Computed values

AlNa$_{2}$KH$_{6}$ (R3) | DFT (r2SCAN) | formation energy -0.24 eV per atom
CdHgTi$_{4}$N$_{2}$ (P$\bar{6}$m2) | DFT (r2SCAN) | formation energy -1.12 eV per atom
PbCo2F8 (I-42m) | r2SCAN+U | formation energy -2.24 eV per atom
Co5IrTe12 (C2/m) | r2SCAN+rVV10 | formation energy -0.17 eV per atom
C$_{9}$H$_{18}$ClNO$_{2}$ (P2$_{1}$) | r2SCAN+rVV10 | formation energy -0.34 eV per atom
Al$_{3}$Co$_{2}$V (P4/mmm) | DFT (r2SCAN) | formation energy -0.44 eV per atom
MnCa$_{2}$B$_{10}$ (Pbam) | DFT (r2SCAN) | formation energy -0.41 eV per atom
C$_{32}$H$_{32}$N$_{2}$O$_{3}$ (C2) | r2SCAN+rVV10 | formation energy -0.13 eV per atom
Ru$_{3}$Zr$_{2}$Sc (P$\bar{3}$m1) | DFT (r2SCAN) | formation energy -0.73 eV per atom
PdMo$_{4}$Zr$_{9}$ (P6$_{3}$/mmc) | DFT (r2SCAN) | formation energy -0.15 eV per atom
AlBaSi (P$\bar{6}$m2) | DFT (r2SCAN) | formation energy -0.47 eV per atom
RuCo$_{3}$La$_{2}$ (Cm) | DFT (r2SCAN) | formation energy -0.01 eV per atom
Ti2RuZn (P4/mmm) | DFT (r2SCAN) | formation energy -0.48 eV per atom
Sc2Co3Ge (P63/mmc) | DFT (r2SCAN) | formation energy -0.47 eV per atom
Zn$_{2}$DyCeAs$_{2}$O$_{2}$ (P4mm) | DFT (r2SCAN) | formation energy -2.03 eV per atom
ZnCoI4 (I41/a) | r2SCAN+U+rVV10 | formation energy -0.47 eV per atom